DFT results

At the MACE-MPA-0 (machine-learned potential) level, Sc2BiO4Cl (P4/mmm) shows a bulk modulus of 85 GPa. At the MACE-MPA-0 (machine-learned potential) level, Co₄CuSi₇ (No. 215) shows a bulk modulus of 173 GPa. According to SevenNet-l3i5 (machine-learned potential), FeNi3B4 (Amm2) (remark: doubtful: it relaxed to a cell whose proportions differ from the given one's by over 8%) has a bulk modulus of 258 GPa. According to DFT-PBEsol, Cd₆S₅Se (No. 156) has a bulk modulus of 60 GPa. At the PET-MAD-S 1.6 (machine-learned potential) level, NbWO₄ (No. 65) shows a bulk modulus of 254 GPa. According to Stillinger-Weber (force field), Hg₄Zn₂S₃Te₃ (No. 6) has a bulk modulus of 61 GPa. At the PET-OMat-S (machine-learned potential) level, CaMgGe₂Si₂ (No. 160) shows a bulk modulus of 55 GPa. According to PET-MAD-S 1.6 (machine-learned potential), Sr3In (Fm-3m) has a bulk modulus of 20 GPa. At the PET-OMAD-S (machine-learned potential) level, Si3GeSn2 (P3m1) shows a bulk modulus of 60 GPa. According to MACE-MPA-0 (machine-learned potential), MgBe₃O₄ (No. 8) has a bulk modulus of 172 GPa. At the PET-MAD-S 1.6 (machine-learned potential) level, SrPb2Al3Ge3H3 (R3) shows a bulk modulus of 39 GPa. At the Stillinger-Weber (force field) level, Cd2HgS3 (P3m1) shows a bulk modulus of 63 GPa. According to MACE-MPA-0 (machine-learned potential), Ca₄SeO₃ (No. 221) has a bulk modulus of 86 GPa. At the PET-OMat-S (machine-learned potential) level, ordered In₀.₄Ga₀.₆As₀.₈Sb₀.₂ (No. 8) shows a bulk modulus of 51 GPa. According to PET-OMat-S (machine-learned potential), MgHf₂N₃I (No. 123) has a bulk modulus of 114 GPa. At the MACE-MPA-0 (machine-learned potential) level, ScCuTe₂ (No. 156) shows a bulk modulus of 57 GPa. At the PET-OMat-S (machine-learned potential) level, CuSn₄ (No. 68) shows a bulk modulus of 45 GPa. At the PET-OMat-S (machine-learned potential) level, In₃Ga₃PAs₅ (No. 156) shows a bulk modulus of 53 GPa. At the PET-OMat-S (machine-learned potential) level, ordered SnGe₀.₅Si₁.₅N₄ (No. 6) shows a bulk modulus of 133 GPa. According to SevenNet-0 (machine-learned potential), Au₂InSnBi₂ (No. 160) has a bulk modulus of 57 GPa. At the PET-MAD-S 1.6 (machine-learned potential) level, Mo (Im-3m) shows a bulk modulus of 174 GPa. Experimentally, it has a bulk modulus of 261 GPa (293 K). According to PET-OMAD-S+D3(BJ) (machine-learned potential), CuAlI4 (C2/m) has a bulk modulus of 36 GPa. According to PET-MAD-S 1.6 (machine-learned potential), SnSi5C6 (P3m1) has a bulk modulus of 196 GPa. At the PET-OMat-S (machine-learned potential) level, In₃AlGa₂N₆ (No. 157) shows a bulk modulus of 139 GPa.